Calculated properties

triclinic KHC4O4Cl2 (space group P1) was studied in r²SCAN, where its electrons per atom (filled shells, O 2p) equals 4.7, its band centre from the valence band top (filled shells, O 2p) equals -3.35 eV, its electrons per atom (filled shells, Cl 3p) equals 5.0 and its band centre from the valence band top (filled shells, Cl 3p) equals -3.09 eV.

Ni5CoSe8 (space group F-43m) was studied in r²SCAN, where its electrons per atom (filled shells, Ni 3d) equals 8.6, its band centre from the Fermi level (filled shells, Ni 3d) equals -2.56 eV, its electrons per atom (filled shells, Co 3d) equals 7.6, its band centre from the Fermi level (filled shells, Co 3d) equals -2.46 eV, its electrons per atom (filled shells, Se 4p) equals 4.5 and its band centre from the Fermi level (filled shells, Se 4p) equals -3.91 eV.

monoclinic Nb2Se4Si (space group P21/c) was studied in r2SCAN+rVV10, where its electrons per atom (filled shells, Nb 4d) equals 4.2, its band centre from the valence band top (filled shells, Nb 4d) equals -3.18 eV, its electrons per atom (filled shells, Si 3p) equals 2.5, its electrons per atom (filled shells, Se 4p) equals 4.3 and its band centre from the valence band top (filled shells, Se 4p) equals -3.81 eV.

Within r2SCAN+rVV10, Tl9GdTe6 (space group I4/m) is found to have an electrons per atom (filled shells, Te 5s) of 1.7, a band centre from the valence band top (filled shells, Te 5s) of -10.68 eV, an electrons per atom (filled shells, Te 5p) of 4.4 and a band centre from the valence band top (filled shells, Te 5p) of -1.97 eV.

Within r²SCAN, hexagonal La6PdSn2 (space group P-62m) is found to have an electrons per atom (filled shells, La 5d) of 2.2, a band centre from the Fermi level (filled shells, La 5d) of -1.33 eV, an electrons per atom (filled shells, La 4f) of 0.1, a band centre from the Fermi level (filled shells, La 4f) of -1.08 eV, an electrons per atom (filled shells, Pd 4d) of 9.2 and a band centre from the Fermi level (filled shells, Pd 4d) of -3.40 eV.

Within r2SCAN+rVV10, rhombohedral As3La8NP3 (space group R-3m) is found to have an electrons per atom (filled shells, La 5d) of 1.9, a band centre from the Fermi level (filled shells, La 5d) of -2.50 eV, an electrons per atom (filled shells, La 4f) of 0.2, a band centre from the Fermi level (filled shells, La 4f) of -1.99 eV, an electrons per atom (filled shells, As 4s) of 1.5 and a band centre from the Fermi level (filled shells, As 4s) of -10.24 eV.

Within r²SCAN, monoclinic AuGaLaNi3 (space group P2/m) is found to have an electrons per atom (filled shells, Au 5d) of 9.5, a band centre from the Fermi level (filled shells, Au 5d) of -5.41 eV, an electrons per atom (filled shells, Ga 4s) of 1.3, a band centre from the Fermi level (filled shells, Ga 4s) of -7.38 eV, an electrons per atom (filled shells, Ga 4p) of 2.5 and a band centre from the Fermi level (filled shells, Ga 4p) of -3.62 eV.

Within r²SCAN, hexagonal IrRu3Y2 (space group P63/mmc) is found to have an electrons per atom (filled shells, Y 4d) of 2.1, a band centre from the Fermi level (filled shells, Y 4d) of -2.49 eV, an electrons per atom (filled shells, Ru 4d) of 7.3, a band centre from the Fermi level (filled shells, Ru 4d) of -2.62 eV, an electrons per atom (filled shells, Ir 5d) of 7.9 and a band centre from the Fermi level (filled shells, Ir 5d) of -2.98 eV.

orthorhombic AuCo2La6 (space group Immm) was studied in r²SCAN, where its electrons per atom (filled shells, La 5d) equals 2.3, its band centre from the Fermi level (filled shells, La 5d) equals -1.48 eV, its electrons per atom (filled shells, La 4f) equals 0.2, its band centre from the Fermi level (filled shells, La 4f) equals -1.26 eV, its electrons per atom (filled shells, Co 3d) equals 7.9 and its band centre from the Fermi level (filled shells, Co 3d) equals -1.58 eV.

Within r²SCAN, cubic NiSbV6 (space group Pm-3) is found to have an electrons per atom (filled shells, V 3d) of 4.0, a band centre from the Fermi level (filled shells, V 3d) of -1.65 eV, an electrons per atom (filled shells, Ni 3d) of 8.7, a band centre from the Fermi level (filled shells, Ni 3d) of -2.50 eV, an electrons per atom (filled shells, Sb 5s) of 1.4 and a band centre from the Fermi level (filled shells, Sb 5s) of -11.26 eV.

triclinic Cl6CrPbTl2 (space group P-1) was studied in r2SCAN+U+rVV10, where its electrons per atom (filled shells, Tl 6s) equals 2.0, its band centre from the valence band top (filled shells, Tl 6s) equals -4.78 eV, its electrons per atom (filled shells, Tl 6p) equals 0.7, its electrons per atom (filled shells, Pb 6s) equals 2.0, its band centre from the valence band top (filled shells, Pb 6s) equals -7.50 eV and its electrons per atom (filled shells, Pb 6p) equals 1.3.

orthorhombic GePtYb (space group Pnma) was studied in r²SCAN, where its electrons per atom (filled shells, Ge 4s) equals 1.3, its band centre from the Fermi level (filled shells, Ge 4s) equals -9.06 eV, its electrons per atom (filled shells, Ge 4p) equals 2.8 and its band centre from the Fermi level (filled shells, Ge 4p) equals -3.32 eV.